| Formula | Case | Theory | Remark | Result |
|---|---|---|---|---|
| Ti on Hf's site in a stack of monoclinic HfO2(010) between TiN(001) electrodes with 3.7 more O per nm² | 3.2 Å from the electrode's outer plane at interface 1, in the monoclinic HfO2, at a site bonded to 6 O, 9.4×10¹³ per cm² | HSE06 | one site in one model; a hybrid's energy for a metal is a doubtful reference; not checked against measurements | formation energy at the electrode's Fermi level (against hcp Ti and hcp Hf) 1.25 eV |
| an O vacancy in a stack of amorphous ZrO2 between TiN(001) electrodes | 6.0 Å from the electrode's outer plane at interface 1, in the amorphous ZrO2, at a site bonded to 3 Zr, 8.6×10¹³ per cm² | HSE06 | one site in one model; only metastable here; includes a wider rearrangement of the stack; a lone defect's would differ; far spins add noise; not checked against measurements | E_f(E_F,electrode) relative to molecular O2 4.67 eV; reaction energy for O scavenging from this site by the electrode, interstitial incorporation in its interior (negative = exothermic) 6.24 eV; oxygen scavenging energy of this site, with the O filling an existing N vacancy of the electrode (negative = favorable) 0.65 eV |
| interstitial H in a stack of monoclinic HfO2(010) between W(110) electrodes with 5.6 more O per nm² | at interface 1, 1.3 Å away from the last atomic plane of the electrode, 9.4×10¹³ cm⁻² | HSE06 | one site in one model; not checked against measurements | E_f(E_F,electrode) relative to molecular H2 -0.62 eV |